Within r2SCAN on r2SCAN+rVV10 geometries, a surface Hf atom (bonded to 5 O, and to F of the adsorbate; 1.4 Å below the adsorbate-free surface's top heavy atom) beside reacted WF6 (split into F5H2NW (with NH2 from the slab, on Hf and O) and F (on Hf)) on aminated m-HfO₂(001) (3.8 μ-NH₂ nm⁻², 3.8 μ-OH nm⁻²) (areal coverage of 0.95 per square nanometer) (remark: the surface is metastable, as it has a lower form; other products may be lower) is found to have a Bader charge of Hf (ground state) of 2.61 e and a Bader charge of Hf (with the core hole, counting its charge) of 2.77 e.